Computed values

aluminum replacing one host atom in the outermost plane of the titanium (0001) surface was studied in rev-vdW-DF2 (remark: this method missed its lab check on pure metals; magnetic, but relaxed without spin), where its energy to replace one titanium atom with aluminum using the elemental solids as reservoirs equals -1.33 eV and its E_seg (vs. equivalent site 4.5 Å deep, negative when this site is preferred) equals -0.32 eV. an excess Zn atom in non-crystalline Al3O3N (charge +2, mean over cells) was studied in r2SCAN (remark: not checked against measurements; a learned potential made the glass; a lower path may be missing), where its barrier for 10 Å migration out of its deepest site equals 2.70 eV. The reaction Mo(CO)6 → Mo(CO)5* + CO* at a full inhibitor layer of trimethylamine (bound by NMe3 → C3H8N* + ½ H2; 3.3 per nm²) on bare Mo(110) (1.54 nm² cell) was studied in r²SCAN+rVV10, where its q_Bader of the reacting C atom at the transition state equals 0.16 e. Within ωB97M-V//r²SCAN+rVV10, InMe3 adsorbed on Si(111), with one H on each top Si atom (coverage 0.87 per nm², intact) (remark: not checked against measurements) is found to have an E_ads (negative for stable adsorption) of -0.44 eV. The reaction Zn(OCH3)2* → Zn vacancy + Zn(OCH3)2(g) at a top Zn atom (originally bonded to 5 F) on ZnF2(110) slab (1.65 nm² cell) was studied in HSE06-D3(BJ)//r²SCAN+rVV10 (remark: not checked against measurements), where its ΔE_des of the etch product equals 4.14 eV. Within PBEsol, vacancies created by randomly removing Mo atoms in Al8Mo3 intermetallic [No. 12] (6.1 per 100 lattice sites, or 22% of the Mo sites) is found to have a typical nearest-neighbour Mo–Mo separation of 3.36 Å, a typical interatomic distance from molybdenum to the closest aluminum atom of 2.55 Å and a typical nearest-neighbour Al–Al separation of 2.65 Å. Within transition-state theory on HSE06-D3(BJ)//r²SCAN+rVV10, the reaction RuCpEt(CO)2 → Ru(C5H5)Et(CO)* + CO (RuCpEt(CO)2 = dicarbonyl(cyclopentadienyl)(ethyl)ruthenium) on AlN(0001) with three NH2 and one NH3 per four surface Al atoms (1.00 nm² cell, gas at 10 Pa) (remark: r2SCAN+rVV10 missed its lab check on sticking probabilities; a lower path may exist; the polar slab has an unscreened field) is found to have an Arrhenius activation energy for reaction from the adsorbed state (250 °C) of 2.14 eV, a log10 of the first-order rate constant for reaction of the adsorbed species, in s⁻¹, at 250 °C of -6.8, a log10 of the rate constant of the reverse reaction in s⁻¹ at 250 °C of 6.8 and a log10 of the fraction of impinging molecules that react at 250 °C of -19.3. the reaction W((CH3)3CN)2* → W(CH3C(CH2)(CH3)N)((CH3)3CN)* + H* on W(110) was studied in rev-vdW-DF2 (remark: this method puts whole depositions too far uphill; a ligand is bound by another atom than usual), where its ΔE_rxn (species adsorbed separately) equals -0.76 eV. the gas-phase dissociative ionization e⁻ + PGMEA → CH3OCH2CH(O)CH3 + CH3CO⁺ + 2 e⁻ (parent molecule: 1-methoxy-2-propyl acetate) was studied in B2GP-PLYP-D3(BJ)//ωB97X-D3(BJ) (remark: this method's mean absolute error is over its lab check's limit), where its thermochemical threshold at 0 K equals 11.14 eV. Within transition-state theory on rev-vdW-DF2//r²SCAN+rVV10, the reaction [C2H3O2]* + MoO2Cl2 → Cl* + [C2H3O2]MoO2Cl* at a full inhibitor layer of acetic acid (bound by AcOH → C2H3O2* + ½ H2; 6.7 per nm²) on clean Cu(111) surface (1.48 nm² cell, gas at 10 Pa) (remark: not checked against measurements; from a constrained structure, not a true saddle; the product can fall back, so it assumes a further step that takes 1 s; the top may be a constrained point on the way into the layer; with estimated vibrations) is found to have a log10 of the net rate per site in s⁻¹ at 250 °C, ignoring competing reactions of -10.1, a log10 of the net rate per site in s⁻¹ at 400 °C, ignoring competing reactions of -10.7 and a log10 of the net rate per site in s⁻¹ at 550 °C, ignoring competing reactions of -11.0. the Σ5 (210)[001] symmetric tilt grain boundary in CsCl-type RuAl containing interstitial F (one solute atom per 1.19 nm²) was studied in PBEsol (remark: not checked against measurements), where its Rice-Wang ΔW_sep per solute, no solute migration to a better surface site after cleavage (< 0 embrittling) equals -3.26 eV. Within PBEsol, the band of the O-H stretch of hydrogen-bonded OH bonded to two Hf (one mode per cell) at the reacting site before the step OH* + aniline → NHPh* + H2O on hydroxylated monoclinic HfO2(-111), with 2.3 terminal OH and 2.3 bridging OH per nm² (1.3 nm² cell) (remark: not checked against measurements) is found to have an absolute IR intensity A per cell (E-field perpendicular to the surface) of 47 km/mol.